Li6Ho(BO3)3 (space group P21/c), O vacancy, site 4e at 0.41 0.55 0.32
functional: r2SCAN with HSE06 band edges
number of unpaired electrons in the +2 charge state: 0.00
number of unpaired electrons in the +1 charge state: 1
number of unpaired electrons in the 0 charge state: 0.00
number of unpaired electrons in the -1 charge state: 1
number of unpaired electrons in the -2 charge state: 0.00

Sr₆Sc₂Al₄O₁₅ (space group C2, monoclinic), Mg-for-Al substitution (Mg_Al), site 4c at 0.19 0.04 0.76
functional: HSE
remark: further charges may be stable
ε(-/+) − E_v: 0.95 eV
E_c − ε(-/+): 4.82 eV

Ba₃LaIr₂O₉ (space group C2/c, monoclinic), (021) slab, outermost layer La, subsurface Ba and, on the other side, outermost layer BaO, subsurface BaO and Ba₂O₆
functional: r²SCAN
avg. surface energy γ_s: 1.04 J/m^2
directionally averaged mean tensile surface stress f: 0.7 N/m

iron(III) arsenate (FeAsO₄) (space group P1̄, triclinic), neutral As vacancy (V_As), As-rich
functional: r2SCAN+U
formation energy E_f: 8.48 eV

CaMgGe2O6 (space group C2/c), Sb on Ge's site
functional: r2SCAN with HSE06 band edges
ε(0/+) − E_v: 3.48 eV
donor ionization energy (0/+): 1.69 eV
acceptor ionization energy (-/0): 3.82 eV
E_c − ε(-/0): 1.35 eV

NiAs-type palladium monoantimonide, (0001) slab, outermost layer a half layer of Sb, subsurface Pd
functional: r²SCAN
surface energy γ: 1.02 J/m^2

stannite Ag₂CdGeSe₄, antisite Cd on the Ge sublattice (Cd_Ge), in the growth that favours it most
functional: r2SCAN+rVV10 with HSE06 band edges
E_form (E_F at midgap): 1.40 eV

BaSrMnSe₃ (space group Pnma, orthorhombic), (100) slab, outermost layer Sr, subsurface Se, Ba, Se, Mn and Se
functional: r2SCAN+rVV10
displacement of surface strontium atoms away from the middle of the slab: -0.49 Å

MgZn₂Te₃ (space group Cc, monoclinic), antisite Te on the Zn sublattice (Te_Zn), site 4a at 0.0 0.25 0.5
functional: r2SCAN+rVV10 with HSE06 band edges
ε(+/2+) − E_v: 0.20 eV
E_c − ε(+/2+): 2.39 eV
ε(0/+) − E_v: 0.65 eV
donor ionization energy (0/+): 1.93 eV
acceptor ionization energy (-/0): 1.47 eV
E_c − ε(-/0): 1.11 eV

monoclinic hafnium(IV) oxide (space group P2₁/c, monoclinic), defect pair of an Y-for-Hf substitution and an interstitial Cu atom (Y_Hf–Cuᵢ)
functional: PBE0
complex binding energy for Y_Hf⁻ + Cuᵢ³⁺ ⇌ (Y_Hf-Cuᵢ)²⁺ (positive if bound): 0.89 eV
complex binding energy for Y_Hf⁻ + Cuᵢ²⁺ ⇌ (Y_Hf-Cuᵢ)⁺ (positive if bound): 0.62 eV
complex binding energy for Y_Hf⁻ + Cuᵢ⁺ ⇌ (Y_Hf-Cuᵢ)⁰ (positive if bound): 0.35 eV
complex binding energy for Y_Hf⁻ + Cuᵢ⁻ ⇌ (Y_Hf-Cuᵢ)²⁻ (positive if bound): 0.00 eV

KPa(AsO4)2 (space group P-3m1), O vacancy, site 2d at 1/3 2/3 0.01
functional: r2SCAN with HSE06 band edges
remark: further charges may be stable; The perfect crystal gains by a distortion that a defect or a carrier set off in another calculation, so it is probably unstable at 0 K, and these numbers are for the undistorted form; Its formation energy is below zero at every Fermi level, so either the crystal takes up this defect in bulk, or a competing phase that would limit it isn't listed
PL FWHM (300 K, electron capture, initial charge +1): 0.79 eV

Co2FeSi (space group Fm-3m), (110) surface, ending in Co2FeSi over Co2FeSi
functional: r²SCAN
displacement of surface cobalt atoms away from the middle of the slab: -0.09 Å
displacement of surface iron atoms away from the middle of the slab: 0.01 Å
displacement of surface silicon atoms away from the middle of the slab: 0.00 Å